Simulation summary

Task: estimate the LDA result for a (001)-oriented CaMgF4 surface (space group C2/c) (7.8 Å film).
Answer: ionization energy 7.9 eV

Q: What does HSE06 give for a (11-20)-oriented BaPtTe surface (space group P6_3/mmc) (4.6 Å film)?
A: The ionization energy is 3.2 eV.

Task: estimate the HSE12 result for a (100)-oriented Y2Se2Te surface (space group Immm) (8.4 Å film).
Answer: ionization energy 5.2 eV

Q: What does r2SCAN give for a (101)-oriented palladium sulfide surface (space group P4_2/mmc) (15.1 Å film)?
A: The ionization energy is 5.7 eV.

Q: What does PBEsol give for a (010)-oriented PbSnSSe surface (space group P2_1/m) (4.2 Å film)?
A: The ionization energy is 4.7 eV.

Task: estimate the HSE06 result for a (110)-oriented Ca2Cr3O8 surface (space group C2/m) (10.2 Å film) (remark: doubtful: the cells may be in different spin or electronic states, so their differences needn't come from the stated change).
Answer: ionization energy 6.0 eV

Q: What does PBEsol give for a (110)-oriented CoAsO4 surface (space group Imma) (8.0 Å film)?
A: The ionization energy is 6.0 eV.

Q: What does PBEsol give for a (10-10)-oriented hexagonal indium nitride surface (12.3 Å film)?
A: The ionization energy is 5.2 eV.

Q: What does PBEsol give for a (100)-oriented Sr2ZnPAs surface (space group P2_1/m) (7.0 Å film)?
A: The ionization energy is 3.2 eV.

Task: estimate the rev-vdW-DF2 result for a (100)-oriented B3N2P surface (space group I-4m2) (8.3 Å film).
Answer: ionization energy 4.8 eV

Q: What does HSE06 give for the (100) surface of Hg2ZnTe3 (space group I-4m2) (11.2 Å film)?
A: The ionization energy is 5.4 eV.

Q: What does HSE06 give for the (100) surface of Sr2IrNiO6 (space group I4/m) (5.5 Å film)?
A: The ionization energy is 5.5 eV.